Calculated properties

[PBE0-D3(BJ)//ωB97X-D3(BJ)] gas-phase EI fragmentation pathway Pt(CO)2(PF3) + e⁻ → [Pt(CO)(PF3)]⁺ + CO + 2e⁻ (remark: not checked against measurements): thermochemical threshold Eth(0 K) = 9.95 eV
[B2GP-PLYP-D3(BJ)//ωB97X-D3(BJ)] gas-phase dissociative electron attachment e⁻ + InMe2(NH2) → InMe2⁻ + NH2 (remark: not checked against measurements): thermochemical threshold Eth(0 K) = 2.01 eV
[r²SCAN-D4//ωB97X-D3(BJ)] gas-phase ion-pair formation e⁻ + ZrEtCl3 → ZrCl3⁻ + C2H5⁺ + e⁻ (remark: not checked against measurements; a ground state's spin is unsure): thermochemical threshold Eth(0 K) = 9.65 eV
[ωB97M-V//ωB97X-D3(BJ)] loss of a neutral As atom on electron ionization of gaseous As(CF3) to leave CF3⁺ and 2 free electrons (remark: not checked against measurements): thermochemical threshold Eth(0 K) = 11.32 eV
[B2GP-PLYP-D3(BJ)//ωB97X-D3(BJ)] gas-phase dissociative ionization e⁻ + GaCl3(OMe2) → GaCl3 + Me2O⁺ + 2 e⁻ (remark: not checked against measurements): thermochemical threshold Eth(0 K) = 10.95 eV
[ωB97M-V//ωB97X-D3(BJ)] gas-phase dissociative ionization e⁻ + GeMe → Ge + CH3⁺ + 2 e⁻ (remark: not checked against measurements; an atom's spin-orbit lowering may be too small): thermochemical threshold Eth(0 K) = 12.35 eV
[B2GP-PLYP-D3(BJ)//ωB97X-D3(BJ)] dissociative electron capture by gaseous SiFCl to give SiF⁻ and atomic chlorine (remark: not checked against measurements): thermochemical threshold Eth(0 K) = 3.81 eV
[ωB97M-V//ωB97X-D3(BJ)] the gas-phase dissociative electron attachment e⁻ + GeMe(vinyl) → Ge(vinyl) + CH3⁻ (remark: not checked against measurements): thermochemical threshold Eth(0 K) = 2.73 eV
[ωB97M-V//ωB97X-D3(BJ)] gas-phase dissociative electron attachment e⁻ + ZnCl(acac) → ZnCl⁻ + acac, acac: acetylacetonato (remark: not checked against measurements): thermochemical threshold Eth(0 K) = 1.98 eV
[PBE0-D3(BJ)//ωB97X-D3(BJ)] dissociative electron capture by gaseous Nb(SiH3)F4 to give Nb(SiH3)F3⁻ and atomic fluorine (remark: not checked against measurements): thermochemical threshold Eth(0 K) = 3.36 eV
[ωB97M-V//ωB97X-D3(BJ)] the gas-phase dissociative electron attachment e⁻ + SiCl(OH) → SiCl⁻ + OH (remark: not checked against measurements): thermochemical threshold Eth(0 K) = 4.26 eV
[B2GP-PLYP-D3(BJ)//ωB97X-D3(BJ)] gas-phase ion-pair formation e⁻ + GaH2(OtBu) → GaH(OtBu)⁺ + H⁻ + e⁻ (remark: not checked against measurements): thermochemical threshold Eth(0 K) = 9.43 eV
[ωB97M-V//ωB97X-D3(BJ)] the gas-phase dissociative ionization e⁻ + SiEt(NMe2)3 → Si(NMe2)3⁺ + C2H5 + 2 e⁻ (remark: not checked against measurements): thermochemical threshold Eth(0 K) = 8.62 eV
[B2GP-PLYP-D3(BJ)//ωB97X-D3(BJ)] the gas-phase dissociative electron attachment e⁻ + ZrCp(OH)3 → Zr(OH)3 + Cp⁻ (remark: not checked against measurements): thermochemical threshold Eth(0 K) = 2.22 eV
[ωB97M-V//ωB97X-D3(BJ)] electron-attachment-induced cleavage of vapor-phase TaO2(OH) into neutral TaO(OH) and the atomic oxygen anion (remark: not checked against measurements; spin-contaminated): thermochemical threshold Eth(0 K) = 5.07 eV
[ωB97M-V//ωB97X-D3(BJ)] gas-phase dissociative electron attachment e⁻ + CH2=CMeCOOMe → CH3C(CH2)CO⁻ + OCH3, parent molecule: methyl methacrylate (remark: not checked against measurements; a ground state's spin is unsure): thermochemical threshold Eth(0 K) = 3.65 eV